{"compound": "Hg2CdSe3", "space_group": "Cc", "method": "r2SCAN+rVV10", "density [g/cm^3]": 7.21, "decomposition energy (negative if stable) [meV atom⁻¹]": 20, "crystal binding energy relative to isolated atoms [eV per atom]": 2.21}
{"compound": "Ge6Mn6Ti", "space_group": "P6/mmm", "method": "DFT-r2SCAN", "density [g/cm^3]": 7.47, "decomposition energy (negative if stable) [meV atom⁻¹]": 31, "crystal binding energy relative to isolated atoms [eV per atom]": 3.86, "density of states at the Fermi energy [per eV per atom]": 0.30}
{"compound": "Al3CuNi", "space_group": "P3m1", "method": "DFT-r2SCAN", "density [g/cm^3]": 4.82, "decomposition energy (negative if stable) [meV atom⁻¹]": -10, "crystal binding energy relative to isolated atoms [eV per atom]": 4.32, "density of states at the Fermi energy [per eV per atom]": 0.19}
{"compound": "La4O13Si4", "space_group": "Pc", "method": "DFT-r2SCAN", "density [g/cm^3]": 4.75, "decomposition energy (negative if stable) [meV atom⁻¹]": 28, "crystal binding energy relative to isolated atoms [eV per atom]": 6.80}
{"compound": "alpha-zinc orthovanadate", "experiment": "density 5000 kg/m³", "method": "DFT-r2SCAN", "density [g/cm^3]": 4.91, "decomposition energy (negative if stable) [meV atom⁻¹]": 0, "crystal binding energy relative to isolated atoms [eV per atom]": 4.96}
{"compound": "IrPRuSi", "space_group": "Pmn21", "method": "DFT-r2SCAN", "density [g/cm^3]": 10.63, "crystal binding energy relative to isolated atoms [eV per atom]": 6.00, "density of states at the Fermi energy [per eV per atom]": 0.214}
{"compound": "Al2Cs7In7S16", "space_group": "P1", "method": "r2SCAN+rVV10", "density [g/cm^3]": 3.96, "decomposition energy (negative if stable) [meV atom⁻¹]": 19, "crystal binding energy relative to isolated atoms [eV per atom]": 3.74}
{"compound": "Co4Cu3Hf4Mg3Sb7", "space_group": "Imm2", "method": "DFT-r2SCAN", "density [g/cm^3]": 8.70, "decomposition energy (negative if stable) [meV atom⁻¹]": 30, "crystal binding energy relative to isolated atoms [eV per atom]": 4.27}
{"compound": "AcGe2Ru2", "space_group": "Pnma", "method": "DFT-r2SCAN", "density [g/cm^3]": 9.23, "decomposition energy (negative if stable) [meV atom⁻¹]": 236, "crystal binding energy relative to isolated atoms [eV per atom]": 5.24, "density of states at the Fermi energy [per eV per atom]": 0.44}
{"compound": "Rh2TlAs2", "space_group": "I4/mmm", "method": "DFT-r2SCAN", "density [g/cm^3]": 8.71, "decomposition energy (negative if stable) [meV atom⁻¹]": 16, "crystal binding energy relative to isolated atoms [eV per atom]": 4.16, "density of states at the Fermi energy [per eV per atom]": 0.33}
{"compound": "IK3Ni2O9", "space_group": "P63/mmc", "method": "r2SCAN+U", "density [g/cm^3]": 3.85, "decomposition energy (negative if stable) [meV atom⁻¹]": 95}
{"compound": "nickel sesquioxide (Ni2O3)", "space_group": "R-3", "experiment": "Ni2O3 (phase not stated): density 4.83 g/cm³", "method": "r2SCAN+U", "density [g/cm^3]": 6.04, "decomposition energy (negative if stable) [meV atom⁻¹]": 41}
{"compound": "La3N6Nb2", "space_group": "I4/mmm", "method": "DFT-r2SCAN", "density [g/cm^3]": 6.81, "decomposition energy (negative if stable) [meV atom⁻¹]": -213, "crystal binding energy relative to isolated atoms [eV per atom]": 6.41, "density of states at the Fermi energy [per eV per atom]": 0.17}
{"compound": "CN2Pb2Sc4", "space_group": "P-3m1", "method": "DFT-r2SCAN", "density [g/cm^3]": 6.73, "decomposition energy (negative if stable) [meV atom⁻¹]": 158, "crystal binding energy relative to isolated atoms [eV per atom]": 5.46, "density of states at the Fermi energy [per eV per atom]": 0.25}
{"compound": "Ir4SnSb3", "space_group": "Pmm2", "method": "DFT-r2SCAN", "density [g/cm^3]": 13.35, "decomposition energy (negative if stable) [meV atom⁻¹]": 53, "crystal binding energy relative to isolated atoms [eV per atom]": 5.18, "density of states at the Fermi energy [per eV per atom]": 0.40}
{"compound": "Ra5Sb4Te3", "space_group": "P-3m1", "method": "r2SCAN+rVV10", "density [g/cm^3]": 6.50, "decomposition energy (negative if stable) [meV atom⁻¹]": 35, "crystal binding energy relative to isolated atoms [eV per atom]": 3.62, "density of states at the Fermi energy [per eV per atom]": 0.13}
{"compound": "K3NaCu4Se4", "space_group": "P-3m1", "method": "optB86b-vdW", "density [g/cm^3]": 4.29, "decomposition energy (negative if stable) [meV atom⁻¹]": 23}
{"compound": "Ni6Rh3Sb7Te5", "space_group": "P31m", "method": "DFT-r2SCAN", "density [g/cm^3]": 8.07, "decomposition energy (negative if stable) [meV atom⁻¹]": 53, "crystal binding energy relative to isolated atoms [eV per atom]": 3.80, "density of states at the Fermi energy [per eV per atom]": 0.39}
{"compound": "CdS4Y2 thiospinel", "experiment": "density 3.94 g/cm³ (spinel, calculated from X-ray cell)", "method": "DFT-r2SCAN", "density [g/cm^3]": 3.90, "decomposition energy (negative if stable) [meV atom⁻¹]": -2, "crystal binding energy relative to isolated atoms [eV per atom]": 4.97}
{"compound": "GaGePtSe6", "space_group": "Cm", "method": "r2SCAN+D4", "density [g/cm^3]": 7.02, "decomposition energy (negative if stable) [meV atom⁻¹]": 107, "density of states at the Fermi energy [per eV per atom]": 0.47}
{"compound": "Ni3Zn", "space_group": "Pm-3m", "method": "DFT-r2SCAN", "density [g/cm^3]": 9.10, "decomposition energy (negative if stable) [meV atom⁻¹]": 22, "crystal binding energy relative to isolated atoms [eV per atom]": 3.96, "density of states at the Fermi energy [per eV per atom]": 0.62}
{"compound": "IrKO6PtSr", "space_group": "P21/m", "method": "DFT-r2SCAN", "density [g/cm^3]": 6.77, "decomposition energy (negative if stable) [meV atom⁻¹]": 86, "crystal binding energy relative to isolated atoms [eV per atom]": 4.64}
{"compound": "CeSe3Tb", "space_group": "Fddd", "method": "DFT-r2SCAN", "density [g/cm^3]": 5.58, "decomposition energy (negative if stable) [meV atom⁻¹]": 15}
{"compound": "NaCu4O5", "space_group": "P-1", "method": "DFT-r2SCAN", "density [g/cm^3]": 5.53, "decomposition energy (negative if stable) [meV atom⁻¹]": 41, "crystal binding energy relative to isolated atoms [eV per atom]": 3.97}